Simulation summary

MnSnAl (P4_2/mmc, No. 131) by HSE12s (remark: doubtful; without LO-TO splitting) → ω_max(Γ) 284 1/cm
SnTiSiGeO7 (P1), on the lattice of SnHfSiGeO7 by DFT (PBEsol) (remark: without LO-TO splitting) → ω_max(Γ) 861 1/cm
B3P2Sb (P3m1), -0.5% biaxial strain in the (0001) plane by DFT (PBEsol) (remark: without LO-TO splitting) → ω_max(Γ) 798 1/cm
Cd2MgS3 (P63mc) by r2SCAN meta-GGA (remark: without LO-TO splitting) → ω_max(Γ) 387 1/cm
InGaAl2Sb2As2 (Cm, No. 8), uniaxial [010] strain of +2.4% by PET-MAD-S 1.6 (machine-learned potential) (remark: without LO-TO splitting) → ω_max(Γ) 336 1/cm
ZrAuCuAl (F-43m) by r2SCAN meta-GGA (remark: without LO-TO splitting) → ω_max(Γ) 227 1/cm
AgSnF6 (P-1, No. 2) by PET-OMAD-S (machine-learned potential) (remark: without LO-TO splitting) → ω_max(Γ) 579 1/cm
TiV2N (P4/nmm, No. 129) by r2SCAN meta-GGA (remark: without LO-TO splitting) → ω_max(Γ) 625 1/cm